Computed values

formula & space group & system & functional & remark & result \\
\hline
SiGeS$_4$ & P2$_1$, No. 4 & - & HSE06+D3 & - & mean bond length at the S site for 2-fold coordination 2.173 angstrom \\
Y2Ag2SiGe & P-6m2 & 1 + 1 superlattice & r2SCAN+SOC & - & formation energy from the elements -0.63 eV/atom \\
Ca$_2$MgH$_6$ & P$\bar{3}$m1, No. 164 & - & HSE06 & - & directional harmonic mean hole mass ⟨1/m$_h$*⟩⁻¹ 0.408 m0 \\
CoNiSn & Cmcm, No. 63 & - & PBEsol & - & net magnetic moment μ 0.29 μB/atom \\
Ru2NiAl & Fm-3m & - & r2SCAN & - & density of states within about 0.4 eV of the Fermi energy 0.975 states/eV per atom \\
SrCaMg$_2$Cu$_4$ & P4/mmm, No. 123 & (2,2) superlattice & PBEsol & - & volume 19.1 Å3/atom \\
Zr$_8$FeNiCo$_2$ & P42$_1$2, No. 90 & (2,2) superlattice & r2SCAN & - & formation energy from the elements -0.16 eV/atom \\
ScInTe$_2$ & R3m, No. 160 & - & SG4 & - & formation energy from the elements -0.80 eV/atom \\
BaWNiAs2 & I-4m2 & - & PBEsol & - & volume 20.8 Å3/atom \\
CaMgZn2O2S2 & P3m1 & 2 + 2 superlattice & LAK & doubtful: it includes the strain energy of another functional's geometry & formation energy from the elements -1.94 eV/atom \\
Pd$_2$AgHg & P4/mmm, No. 123 & - & MACE-MPA-0 (machine-learned potential) & - & volume 17.5 Å3/atom \\
Al$_2$PSb & R$\bar{3}$m, No. 166 & - & r2SCAN & - & formation energy from the elements -0.14 eV/atom \\
LaCoGe2Si & I4mm & - & MS-PBEl & - & density of states within about 0.4 eV of the Fermi energy 0.365 states/eV per atom \\
W$_2$B$_3$ & Cmcm, No. 63 & - & HSE06 & - & volume 9.3 Å3/atom \\
Cs$_2$Tl$_2$NiPdSe$_4$ & Pmm2, No. 25 & (1,1) superlattice & r2SCAN+rVV10 & - & m$_e$* 0.58 m0 \\
HfZrCu2Ga2 & P-6m2 & 2 + 2 superlattice & r2SCAN & - & mass density 9.144 g/cc; average nearest-neighbor distance 2.569 angstrom; a-axis length 4.191 angstrom; unit-cell parameter c 12.80 angstrom; mean bond length at the Hf site for 14-fold coordination 2.922 angstrom; mean bond length at the Zr site for 14-fold coordination 2.967 angstrom \\
Sc$_2$Cu$_4$Al$_3$Ga$_3$ & P6/mmm, No. 191 & (1,1) superlattice & r2SCAN & - & density of states within about 0.4 eV of the Fermi energy 0.289 states/eV per atom \\
MgZnSi & Pmmn, No. 59 & (2,2) superlattice & WC & doubtful: it includes the strain energy of another functional's geometry & formation energy from the elements 0.01 eV/atom \\
Mg$_4$Ru$_2$CuAg & P4/mmm, No. 123 & (3,3) superlattice & r2SCAN & - & volume 15.5 Å3/atom \\
Zr$_4$MnFe$_3$ & P4/mmm, No. 123 & - & r2SCAN & - & density of states within about 0.4 eV of the Fermi energy 0.588 states/eV per atom \\
NbMoAs2 & C2 & 3 + 3 superlattice & WC & doubtful: it includes the strain energy of another functional's geometry & formation energy from the elements -0.45 eV/atom \\
AgPtCu$_2$ & P2/m, No. 10 & (1,1) superlattice & mBEEF & - & density of states within about 0.4 eV of the Fermi energy 0.359 states/eV per atom \\
K$_2$Au$_4$AsP & I$\bar{4}$, No. 82 & (1,1) superlattice & PBEsol & - & volume 30.6 Å3/atom \\
cubic calcium zirconate & - & - & SOGGA11-X & - & calculated energy band gap 7.08 eV \\